First-principles data

Calculations on GdBiSe3 (space group R3m, #160) with r2SCAN+rVV10 yield a Bi s character of the valence band edge of 7 %.